Computed values

orthorhombic MnFeNi₂P₂ (Pmn2₁, no. 31), +2% [100] uniaxial strain | DFT-PBE | magnetic moment 0.52 μB/atom
orthorhombic MnFe₂ (Fmmm, no. 69) | DFT-PBEsol | density of states within about 0.2 eV of the Fermi level 1.193 states/eV per atom | mean Fermi velocity 3.037 10⁵ m/s | spin polarisation near the Fermi level 42.69 % | largest spin moment on one atom 2.037 μB
CsCl-type nickel monoaluminide | DFT-PBEsol | density 6.069 g/cm³ | mean distance to the nearest neighbour 2.478 Å | lattice constant a 2.862 Å | mean distance from the Ni site to its 8 nearest neighbours 2.478 Å [experimental value: density 5.9 g/cm³ (B2, approximate), a = 2.887 Å (B2 (CsCl type), stoichiometric)]
monoclinic ordered Sn₀.₅Si₀.₅O₂ (P2, no. 3), (100) in-plane biaxial strain of -2.4% | MACE-MPA-0 (machine-learned potential) | volume 14.3 Å³/atom
tetragonal SrCaSn₂O₆ (P4/mmm, no. 123) | DFT-PBE | density 5.645 g/cm³ | mean distance to the nearest neighbour 2.202 Å | lattice constant a 4.078 Å | lattice constant c 8.155 Å | mean distance from the Sn site to its 6 nearest neighbours 2.039 Å
Ga3Al2Sb5 (Imm2) | r2SCAN+rVV10 (remark: doubtful: it includes the strain energy of another functional's geometry) | formation energy -0.21 eV/atom
Hf3ZrS3Se5 (P3m1), +3.6% biaxial strain in the (0001) plane | PBE+D3(BJ) | strain normal to the (0001) plane -1.598 %
GaAlSb2 (P-4m2), -1% biaxial strain in the (001) plane | DFT-PBE | energy relative to the unstrained cell 1.569 meV/atom | mean in-plane stress, positive in tension -0.815 GPa
cubic perovskite cesium trifluorozincate | DFT-PBEsol | calculated smallest direct gap 4.356 eV
SnSi3O8 (C2/m), -0.5% biaxial strain in the (100) plane | rigid-ion Morse (force field) | volume 9.1 Å³/atom
hexagonal CoCuAl₆ (P6̄m2, no. 187), at a pressure of 2.5 GPa | RPBE | density of states within about 0.2 eV of the Fermi level 0.406 states/eV per atom
tetragonal CaSrTi₂O₆ (P4/mmm, no. 123), at a pressure of 3 GPa | DFT-PBE | electron effective mass 0.56 m_e